DFT results

MACE-MPA-0 (machine-learned potential) gives Ga_Si in BaUSi2O8 [Cmcm] (substituted fraction x = 1/4) a substitution energy E_sub of 4.7 eV. r2SCAN+rVV10 predicts that Ta_Ti in Ti2CoPd [P4/mmm] (substituted fraction x = 1/16) (remark: doubtful) has a substitution energy E_sub of 0.5 eV. mBEEF gives W substituting for Zr (site 1 of 2) in HfZr2TiN4 [P4mm] (1 in 8) (remark: doubtful: it includes the strain energy of another functional's geometry) a substitution energy E_sub of 4.1 eV. optPBE-vdW gives W_Ge in Ti4Co7Ge6 [Im-3m] (substituted fraction x = 1/12) (remark: doubtful: it includes the strain energy of another functional's geometry) a substitution energy E_sub of 1.4 eV. rev-vdW-DF2 gives Si substituting for Sb in Zr5RuSb3 [P63/mcm] (1 in 12) (remark: doubtful: it includes the strain energy of another functional's geometry) a substitution energy E_sub of -0.3 eV. DFT (r2SCAN) gives Ni_Co in IrRhCoCu [P3m1] (substituted fraction x = 1/9) (remark: doubtful: it includes the strain energy of another functional's geometry) a substitution energy E_sub of 0.1 eV. vdW-DF predicts that As_O in LiNbO2 [P6_3/mmc] (substituted fraction x = 1/16) (remark: doubtful: it includes the strain energy of another functional's geometry) has a substitution energy E_sub of 7.4 eV. hybrid DFT (HSE06) gives Pb substituting for Sn (3-fold site) in Y3Co2Sn3 [P-1] (1 in 12) a substitution energy E_sub of 0.7 eV. WC predicts that S_O (site 4 of 4) in MgO8Cl2 [P2_1/c] (substituted fraction x = 1/32) (remark: doubtful: it includes the strain energy of another functional's geometry) has a substitution energy E_sub of 2.5 eV. DFT-LDA predicts that Al_Si in Sr2AgGeSi2 [Fmmm] (substituted fraction x = 1/8) (remark: doubtful: it includes the strain energy of another functional's geometry) has a substitution energy E_sub of 0.5 eV. vdW-DF3-opt1 gives Cd_Pd in Sc4PdNi2Cu [R-3m] (substituted fraction x = 1/4) (remark: doubtful: it includes the strain energy of another functional's geometry) a substitution energy E_sub of 1.6 eV. vdW-DF-cx predicts that Rh_Fe in LiLa2FeO6 [R-3] (substituted fraction x = 1/4) (remark: not the ground state; doubtful: it includes the strain energy of another functional's geometry) has a substitution energy E_sub of 2.6 eV. DFT (PBEsol) predicts that Ga substituting for Ge in Mn2Ge [P63/mmc] (1 in 12) has a substitution energy E_sub of 0.1 eV. r2SCAN+rVV10 gives P_S (8-fold site) in Rb6HgS4 [P6_3mc] (substituted fraction x = 1/16) (remark: doubtful: it includes the strain energy of another functional's geometry) a substitution energy E_sub of 3.0 eV. PET-OMat-S (machine-learned potential) gives Hg_Ga (3-fold site) in FeGa3 [P4_2/mnm] (substituted fraction x = 1/24) a substitution energy E_sub of 1.1 eV. hybrid DFT (HSE06) predicts that Ti_Y (17-fold site) in Y3Ag3Ga8 [C2/m] (substituted fraction x = 1/6) (remark: doubtful: it includes the strain energy of another functional's geometry) has a substitution energy E_sub of 2.0 eV.